crystal & case & functional & remark & result \\
\hline
Cu(dmap)2 adsorbed on Al-terminated θ-CuAl2(001) & dmap: 1-dimethylamino-2-propoxide & detailed balance with unit sticking on r2SCAN+rVV10//rev-vdW-DF2 & the same calculation in rev-vdW-DF2 missed its lab check on binding energies; a bond is so stretched that an adsorbate may be little more than its pieces & desorption rate constant at 200 °C, log10(k/s⁻¹) -33.2; desorption rate constant at 300 °C, log10(k/s⁻¹) -24.0; desorption rate constant at 400 °C, log10(k/s⁻¹) -17.6 \\
non-crystalline Ga-Zn oxide of metal composition Ga:Zn = 1:5 & Ga atom (bonded to 5 O; to 4 O without the defect; 3.44 Å from the defect) at an O vacancy holding two H (charge 0; as two H on metals; the missing O was bonded to 2 Ga and 1 Zn; nearest metals Ga at 1.8 Å, Zn at 2.0 Å, Ga at 2.8 Å, Zn at 3.2 Å and Zn at 3.3 Å) & LAK on r2SCAN geometries & such values missed their lab check; a learned potential made the glass; includes a lasting rearrangement of the glass; the sign means little, as η is near 1 & ⁷¹Ga quadrupolar coupling constant C_Q 7.3 MHz \\
Be/Sn co-doped rocksalt AlN with 8.33% Be and 8.33% Sn on the cation sites & fully relaxed, single Al$_{40}$Be$_4$Sn$_4$N$_{48}$ SQS & HSE06 on r2SCAN+rVV10 geometries & this method missed its lab check & computed VBM–CBM gap (counting any defect levels) 4.72 eV \\
gaseous C3H8 & name: propane & G0W0@ωB97X-D3(BJ)//ωB97X-D3(BJ) & not checked against measurements & E$_B$ of occupied level 8 (numbered from the HOMO, degenerate levels grouped) 22.4 eV; E$_B$ of occupied level 9 (numbered from the HOMO, degenerate levels grouped) 25.1 eV \\
oxygen vacancy in amorphous mixed In–Si oxide, metal ratio In:Si = 5:1 & - & r2SCAN & a learned potential made the glass; not checked against measurements; the RPA puts such levels lower in energy; leaves out sites that trap nothing; some of its traps are shallow in r2SCAN, and may ionise in a larger cell & site-to-site variation (standard deviation) of the +2/0 defect level 0.51 eV; site-to-site variation (standard deviation) of the +2/0 level, after any energetically favorable hop at each charge 0.46 eV; SD over sites of the +2/0 charge transition level, without a site change between charge states 0.53 eV \\
bare Re(0001) & reaction N2H4 → NH2* + NH2* (dissociative adsorption), 1.05 nm² cell & RPBE//r2SCAN+rVV10 & r2SCAN+rVV10 missed its lab check on barriers & E$_a$ from the adsorbed state 0.28 eV; ΔE‡ measured from the infinitely separated reactants -0.41 eV; energy barrier of the reverse step 2.06 eV \\
the reaction CoCp2(g) + 10 H2O2(g) → Co(s) + 10 CO2(g) + 15 H2(g) & - & rev-vdW-DF2 & this method missed its lab check, putting depositions too far uphill & reaction energy from total electronic energies -26.94 eV; ΔG$_{rxn}$ (200 °C, each gas at 1 bar) -37.36 eV; ΔG$_{rxn}$ (300 °C, each gas at 1 bar) -38.96 eV; ΔG$_{rxn}$ (400 °C, each gas at 1 bar) -40.57 eV \\
reaction SiH$_4$* → SiH$_3$* + H* on Si-terminated Mo$_3$Si(110) precovered with 3.7 N(CH$_3$)$_2$ per nm² & in-plane cell area 1.35 nm² & r2SCAN+rVV10//rev-vdW-DF2 & not checked against measurements; the layer rearranges into a higher form than its reference, and a lower one may exist; the search may have missed a lower arrangement of the layer & reaction energy with each species adsorbed separately 0.30 eV \\
amorphous InGaZnO_x (In/Ga/Zn molar ratio 3/2/1) & O atom (bonded to 1 In and 2 Ga; 2.72 Å from the defect) at an O vacancy holding one H (charge -1; as H on metal; the missing O was bonded to 2 In and 1 Ga; nearest metals Ga at 1.7 Å, In at 1.8 Å, In at 2.2 Å, Ga at 3.1 Å and Ga at 3.4 Å) & LAK on r2SCAN geometries & such values missed their lab check; a learned potential made the glass; it may ionize in a larger cell; metals trap two of the electrons, and in HSE06 such forms are almost never as stable as charge +1 & ¹⁷O quadrupolar coupling constant C_Q 5.23 MHz \\
a Ga dangling bond (backed by three N) near the interface of SiO2 on the polar faces of GaN & 0.7 Å into the GaN from interface 1, the Ga face, (0001), of GaN against SiO2, total charge 0, reaction: among the atoms of Ga-H + HF, a step that breaks Ga-H and F-H and forms Ga-F, Ga-H and H-H & HSE06 & one path at one site in one model; a more direct path may be much lower; an end point may not be fully relaxed; the path dips below its end; not checked against measurements & E$_{TS}$ − E$_{FS}$ 0.06 eV \\
Si dangling bond with three Si back-bonds in the near-interface region of Si(001) covered by Al$_2$O$_3$ & 0.5 Å into the Si from interface 2, the lower (001) face of Si against Al2O3, total charge +1, reaction: Si-H → bare Si + H in a nearby bond & HISS & one path at one site in one model; the same calculation in HSE06 missed its lab check & transition-state energy relative to the neutral passivated site and a hole at the Si valence-band maximum 2.29 eV; final-state energy relative to the neutral passivated site and a hole at the silicon valence-band edge 1.44 eV \\
non-crystalline In-Zn oxide of metal composition In:Zn = 5:1 & O atom (bonded to 1 In and 3 Zn; 2.87 Å from the defect) at an O vacancy holding two H (charge 0; as two H on metals; the missing O was bonded to 2 In and 1 Zn; nearest metals Zn at 1.9 Å, In at 2.2 Å, In at 2.4 Å, Zn at 3.2 Å and In at 3.4 Å) & HSE06 on r2SCAN geometries & such values missed their lab check; a learned potential made the glass; the structure isn't a minimum in HSE06; the sign means little, as η is near 1 & ¹⁷O quadrupolar coupling constant C_Q -2.58 MHz \\